Computed values

[r2SCAN] LaRhF₆ [Fm-3m]: K/G = 2.91, longitudinal wave velocity = 5.71 km s⁻¹, speed of sound (transverse waves) = 2.77 km s⁻¹, v_m = 3.11 km s⁻¹, T_Debye = 343 K, minimum lattice contribution to the thermal conductivity = 0.86 W/m-K
[r2SCAN+U] MgMn₃O₇ [R-3]: K/G = 2.65, longitudinal wave velocity = 6.24 km s⁻¹, speed of sound (transverse waves) = 3.13 km s⁻¹, v_m = 3.51 km s⁻¹, T_Debye = 472 K, minimum lattice contribution to the thermal conductivity = 1.4 W/m-K
[r2SCAN] Sc2HfZr2 [Cmcm] (remark: metallic, and in good metals electrons carry most of the heat): K/G = 2.40, longitudinal wave velocity = 4.28 km s⁻¹, speed of sound (transverse waves) = 2.22 km s⁻¹, v_m = 2.48 km s⁻¹, T_Debye = 257 K, minimum lattice contribution to the thermal conductivity = 0.59 W/m-K
[r2SCAN] Sr₃CaO₄ [Pm-3m]: K/G = 1.54, longitudinal wave velocity = 6.28 km s⁻¹, speed of sound (transverse waves) = 3.70 km s⁻¹, v_m = 4.10 km s⁻¹, T_Debye = 481 K, minimum lattice contribution to the thermal conductivity = 1.2 W/m-K
[r2SCAN+rVV10] Sr₃TeS₂ [Immm]: K/G = 1.54, longitudinal wave velocity = 4.57 km s⁻¹, speed of sound (transverse waves) = 2.70 km s⁻¹, v_m = 2.99 km s⁻¹, T_Debye = 285 K, minimum lattice contribution to the thermal conductivity = 0.57 W/m-K
[r2SCAN] Sm3CuSiS7 [P63]: K/G = 1.89, longitudinal wave velocity = 4.99 km s⁻¹, speed of sound (transverse waves) = 2.78 km s⁻¹, v_m = 3.10 km s⁻¹, T_Debye = 335 K, minimum lattice contribution to the thermal conductivity = 0.77 W/m-K
[r2SCAN] RuPtAg [P4/nmm] (remark: metallic, and in good metals electrons carry most of the heat): K/G = 2.30, longitudinal wave velocity = 4.68 km s⁻¹, speed of sound (transverse waves) = 2.45 km s⁻¹, v_m = 2.74 km s⁻¹, T_Debye = 330 K, minimum lattice contribution to the thermal conductivity = 0.87 W/m-K
[r2SCAN] Sr₂Cu₄SnGe₃ [P-4m2] (remark: metallic, and in good metals electrons carry most of the heat): K/G = 1.92, longitudinal wave velocity = 4.45 km s⁻¹, speed of sound (transverse waves) = 2.46 km s⁻¹, v_m = 2.75 km s⁻¹, T_Debye = 305 K, minimum lattice contribution to the thermal conductivity = 0.73 W/m-K
[r2SCAN] Sr₅(BO₃)₃Cl [C222₁]: K/G = 2.63, longitudinal wave velocity = 5.43 km s⁻¹, speed of sound (transverse waves) = 2.72 km s⁻¹, v_m = 3.06 km s⁻¹, T_Debye = 372 K, minimum lattice contribution to the thermal conductivity = 1.0 W/m-K
[r2SCAN] Ta₆VAl [Pm-3] (remark: metallic, and in good metals electrons carry most of the heat): K/G = 2.38, longitudinal wave velocity = 4.56 km s⁻¹, speed of sound (transverse waves) = 2.37 km s⁻¹, v_m = 2.65 km s⁻¹, T_Debye = 305 K, minimum lattice contribution to the thermal conductivity = 0.77 W/m-K
[r2SCAN] Eu₂FeH₆ [Fm-3m]: K/G = 1.65, longitudinal wave velocity = 4.13 km s⁻¹, speed of sound (transverse waves) = 2.39 km s⁻¹, v_m = 2.65 km s⁻¹, T_Debye = 359 K, minimum lattice contribution to the thermal conductivity = 1.0 W/m-K
[r2SCAN] CaLa₁₄Mg [P4/mmm] (remark: metallic, and in good metals electrons carry most of the heat): K/G = 1.26, longitudinal wave velocity = 2.83 km s⁻¹, speed of sound (transverse waves) = 1.76 km s⁻¹, v_m = 1.94 km s⁻¹, T_Debye = 172 K, minimum lattice contribution to the thermal conductivity = 0.31 W/m-K
[r2SCAN] LaCoSi [P2₁/c] (remark: metallic, and in good metals electrons carry most of the heat): K/G = 2.55, longitudinal wave velocity = 4.27 km s⁻¹, speed of sound (transverse waves) = 2.17 km s⁻¹, v_m = 2.43 km s⁻¹, T_Debye = 268 K, minimum lattice contribution to the thermal conductivity = 0.66 W/m-K
[r2SCAN+rVV10] 4H-CdBr₂: K/G = 2.06, longitudinal wave velocity = 2.59 km s⁻¹, speed of sound (transverse waves) = 1.41 km s⁻¹, v_m = 1.57 km s⁻¹, T_Debye = 153 K, minimum lattice contribution to the thermal conductivity = 0.32 W/m-K
[r2SCAN+rVV10] C22H24O16Sm2 [P-1]: K/G = 2.52, longitudinal wave velocity = 4.57 km s⁻¹, speed of sound (transverse waves) = 2.33 km s⁻¹, v_m = 2.61 km s⁻¹, T_Debye = 364 K, minimum lattice contribution to the thermal conductivity = 1.1 W/m-K
[r2SCAN] Mg₂Zn₁₁ [Pm-3] (remark: metallic, and in good metals electrons carry most of the heat): K/G = 1.80, longitudinal wave velocity = 4.74 km s⁻¹, speed of sound (transverse waves) = 2.68 km s⁻¹, v_m = 2.98 km s⁻¹, T_Debye = 358 K, minimum lattice contribution to the thermal conductivity = 0.92 W/m-K